orthorhombic NbI$_{2}$Cl$_{3}$ in Pmn2$_{1}$, #31
functional: DD-r²SCANH with spin-orbit coupling
theoretical band gap: 3.1 eV